DFT results

r²SCAN+rVV10 run on HfPtSe4 [C2/m, #12] finished: volume per atom = 23.9 Å3/atom
PBEsol run on Ti4Ni4GeSi3 [Pm], at 12 GPa finished: volume per atom = 12.3 Å3/atom
PBEsol run on Pb2HfZrO6 [P4mm, #99], -1.6% biaxial strain in the (110) plane finished: volume per atom = 13.9 Å3/atom
TPSS run on VW3Ge4Si4 [Imm2, #44], at 7.5 GPa finished: volume per atom = 13.6 Å3/atom